Calculated properties

With r2SCAN+rVV10, we obtain for LaSr₃AsSe₃(310) surface (No. 217) a surface formation energy of 0.72 J m⁻². Calculations on Ga8SbAs7 (Pmm2) with r2SCAN meta-GGA yield a mass density of 5.32 g/cm^3, a formation energy with respect to competing phases of 12 meV atom⁻¹ and a cohesion energy of 3.24 eV per atom. With HSE06 hybrid DFT, we obtain for Ru₂Tl₂O₇ pyrochlore a computed band gap of 1.09 eV. With GGA-PBEsol, we obtain for TmBa₂₆O₂₆N (No. 225) a mass density of 6.29 g/cm^3 and a formation energy with respect to competing phases of 22 meV atom⁻¹. With r2SCAN meta-GGA, we obtain for the (105) surface of SmCo2Si2 (I4/mmm) (no spin) an electron work function of 3.50 eV. Calculations on W3TeS5 (Cm) (elements: metals) with r2SCAN+rVV10 yield a lowest energy change on exchanging the positions of two dissimilar atoms of 9.34 eV. With an optimally tuned hybrid with spin-orbit coupling, we obtain for In₂SiO₄F₂ (No. 62) a computed band gap of 5.82 eV. With r2SCAN meta-GGA, we obtain for NiFeNb₂Si₂(120) surface (No. 26) a surface formation energy of 2.59 J m⁻². Calculations on AlTlTeO₆ (No. 150) with r2SCAN meta-GGA yield a G of 73 GPa and a Young modulus of 192 GPa. With HSE06 hybrid DFT, we obtain for Mg2C3 (Pnnm) a computed band gap of 2.42 eV. Calculations on CsSc17Hf5Se24S12 (P2/m) (temperature: 1200, phases: crystal) with r2SCAN+rVV10 yield a crystal volume V at T = 1200 K from ab initio MD of 27.86 Å3/atom. Calculations on lead metaniobate(100) surface (No. 15) with r2SCAN meta-GGA yield a surface formation energy of 0.53 J m⁻². With r2SCAN meta-GGA, we obtain for PbPt₂Er₂Sm₃ (No. 121) a mass density of 10.85 g/cm^3, a formation energy with respect to competing phases of 55 meV atom⁻¹ and a density of states at the Fermi level of 0.83 per eV per atom. Calculations on Ge₄Te₃Se (No. 160) with r2SCAN+rVV10 yield a lowest energy change on exchanging the positions of two dissimilar atoms of 1.23 eV. Calculations on Be₃ZnTe₄ (No. 215) with r2SCANh yield a computed smallest direct gap of 2.77 eV, a bandgap calculated with spin–orbit coupling (SOC) of 2.47 eV, a mass density of 5.21 g/cm^3 and a formation energy with respect to competing phases of 19 meV atom⁻¹. With r2SCAN+rVV10, we obtain for MgZnSe2 (Pmn21) a cell volume per atom of 24.2 Å3/atom. With r2SCAN meta-GGA, we obtain for Zr3Ti3Pb2B (P-62m) a magnetic moment per atom of 0.00 μB per atom. With r2SCAN meta-GGA, we obtain for Sc2Fe (P-1) a mass density of 4.07 g/cm^3, a formation energy with respect to competing phases of 110 meV atom⁻¹, a cohesion energy of 4.21 eV per atom and a density of states at the Fermi level of 0.66 per eV per atom. With r2SCAN meta-GGA, we obtain for Re₄WC₃ (No. 187) a mass density of 17.81 g/cm^3, a formation energy with respect to competing phases of 14 meV atom⁻¹, a cohesion energy of 7.72 eV per atom and a density of states at the Fermi level of 0.21 per eV per atom. Calculations on CdMg₃O₄ (No. 221) with r2SCAN meta-GGA yield a magnetic moment per atom of 0.00 μB per atom. With r2SCAN meta-GGA, we obtain for Pd₇SrClF₁₅ (No. 146) a cell volume per atom of 13.6 Å3/atom. With r2SCAN+rVV10, we obtain for SnBa₂P₂Te (No. 62) a G of 12 GPa and a Young modulus of 31 GPa. With HSE06 hybrid DFT, we obtain for CdMgCaTe₃ (No. 9) a computed smallest direct gap of 2.90 eV and a bandgap calculated with spin–orbit coupling (SOC) of 2.69 eV. Calculations on Al₂In₂Ti₆N₃(0001) surface (No. 166) with r2SCAN meta-GGA yield an electron work function of 3.85 eV. With r2SCAN+rVV10, we obtain for pyrite-type rhodium ditelluride a mass density of 8.78 g/cm^3, a formation energy with respect to competing phases of 25 meV atom⁻¹, a cohesion energy of 4.06 eV per atom and a density of states at the Fermi level of 0.65 per eV per atom. When RhTe2 (Pa-3) is measured, the density is 8.89 g/cm³ (pyrite, polycrystal, X-ray density from lattice parameter). With r2SCAN meta-GGA, we obtain for ScCo7Ga16 (P1) a cell volume per atom of 14.8 Å3/atom. Calculations on Sc₂Ba₂O₅ (No. 123) with r2SCAN meta-GGA yield a cell volume per atom of 15.7 Å3/atom. With r2SCAN, against HSE06's band edges, we obtain for a lithium atom occupying a magnesium lattice site in wurtzite magnesium telluride an acceptor ionization energy of 0.77 eV and a min(ET − EV, EC − ET) for the deepest defect level of 0.77 eV. With GGA-PBEsol, we obtain for ZnPt₄Y(210) surface (No. 216) a surface formation energy of 1.70 J m⁻². With r2SCAN meta-GGA, we obtain for Bi11MnO11(SO3)6F (P1) (remark: the magnetic order is undecided) a maximum local moment m_max of 4.21 μ_B, a magnetization of 0.09 T and an energy advantage of parallel spin alignment over the best alternative arrangement of 0.0 meV per magnetic atom. With r2SCAN meta-GGA, we obtain for scheelite gadolinium arsenate a magnetic moment per atom of 0.00 μB per atom. Calculations on Hf2Ti7VN10 (Pm) with r2SCAN meta-GGA yield an enthalpy of formation of -1.85 eV per atom.